HSE03 predicts that the (100) facet of RuWO5 (Pmma) (9.6 Å thick layer) has a DOS within ~0.2 eV of EF of 0.228 states/eV per atom.
mBEEF gives the (010) facet of In2AlN2P (Imm2) (7.5 Å thick layer) a DOS within ~0.2 eV of EF of 0.292 states/eV per atom.
TM gives the (100) facet of SrMgPtGa2 (Imm2) (8.7 Å thick layer) a DOS within ~0.2 eV of EF of 0.664 states/eV per atom.
SOGGA predicts that the (0001) facet of Fe6ZrGe4 (R-3m) (6.6 Å thick layer) (remark: not the ground state; doubtful) has a DOS within ~0.2 eV of EF of 0.988 states/eV per atom and a spin polarization around the Fermi energy of -10.39 %.
HSE12 predicts that Hf2Rh6C (Fm-3m) has a DOS within ~0.2 eV of EF of 0.491 states/eV per atom.
HSEsol gives a (100) film of MnCo4Ni4 (about 11 Å thick (on the ordered crystal's own axes), with Fe for the outermost Ni) a DOS within ~0.2 eV of EF of 0.213 states/eV per atom, a spin polarization around the Fermi energy of 8.00 % and a max. atomic spin moment ms of 3.850 Bohr magnetons.
HSE06 gives NbWMo4 (Cmm2) a DOS within ~0.2 eV of EF of 0.386 states/eV per atom.
HSE06 gives Heusler HoAu2In a DOS within ~0.2 eV of EF of 1.219 states/eV per atom, a spin polarization around the Fermi energy of -67.82 % and a max. atomic spin moment ms of 3.333 Bohr magnetons.
MS1 gives Sc4HfCu5 (P4/mmm) a DOS within ~0.2 eV of EF of 0.767 states/eV per atom.
HSE06 gives the (100) facet of GaSb (I-4m2) (13.6 Å thick layer) a DOS within ~0.2 eV of EF of 0.335 states/eV per atom.
r²SCAN predicts that the (010) facet of SrPt2InSb (P2_1/m) (9.0 Å thick layer) has a DOS within ~0.2 eV of EF of 0.467 states/eV per atom.
HSE06 predicts that Y3Rh2Ag (P4/mmm) has a DOS within ~0.2 eV of EF of 0.435 states/eV per atom.
r²SCAN predicts that the (100) facet of Co3Pt4Ni (I4/mmm) (3.8 Å thick layer) has a DOS within ~0.2 eV of EF of 0.986 states/eV per atom, a spin polarization around the Fermi energy of -69.59 % and a max. atomic spin moment ms of 2.299 Bohr magnetons.
r²SCAN gives a thin (110)-oriented layer of HfCu2In (~9 Å thick, outermost Cu replaced by Ni) a DOS within ~0.2 eV of EF of 0.570 states/eV per atom.
r²SCAN gives the (110) facet of Ta4Ru5Zn (P4/mmm) (8.9 Å thick layer) (remark: doubtful) a DOS within ~0.2 eV of EF of 0.525 states/eV per atom.
optB86b-vdW gives VP4 (C2/m) a DOS within ~0.2 eV of EF of 0.406 states/eV per atom.
HSE06 predicts that the (10-10) surface of Sc2BiSe (R-3m) (3.4 Å film) has a DOS within ~0.2 eV of EF of 0.694 states/eV per atom.
PBEsol predicts that a thin (110)-oriented layer of Ta2S3 (~11 Å thick, outermost Ta replaced by Mo) has a DOS within ~0.2 eV of EF of 0.370 states/eV per atom, a spin polarization around the Fermi energy of 12.93 % and a max. atomic spin moment ms of 0.351 Bohr magnetons.
PBEsol predicts that LaZrPd2Sb2 (P-3m1) has a DOS within ~0.2 eV of EF of 0.546 states/eV per atom, a modulus of rigidity (Hill average) of 39.79 GPa, an aggregate Young's modulus Y (VRH) of 105.8 GPa, a C11 of 197.3 GPa, a C12 of 86.24 GPa and a C13 of 69.97 GPa.
HSE06 predicts that the (100) facet of CaGa4 (I4/mmm) (10.8 Å thick layer) (remark: doubtful) has a DOS within ~0.2 eV of EF of 0.301 states/eV per atom.
r2SCAN+SOC gives IrPt2 (P-3m1) a DOS within ~0.2 eV of EF of 1.391 states/eV per atom and a ⟨vF⟩ of 3.714 10⁵ m/s.
HSE06 predicts that the (100) surface of Sc4GeS3 (I4/mmm) (7.8 Å film) (remark: doubtful) has a DOS within ~0.2 eV of EF of 0.273 states/eV per atom.
r2SCAN+rVV10 gives FeCoNi3 (I4mm) a DOS within ~0.2 eV of EF of 0.885 states/eV per atom, a spin polarization around the Fermi energy of -70.52 % and a max. atomic spin moment ms of 2.931 Bohr magnetons.
HISS+SOC predicts that a thin (100)-oriented layer of AuIn3 (~10 Å thick) has a DOS within ~0.2 eV of EF of 0.379 states/eV per atom.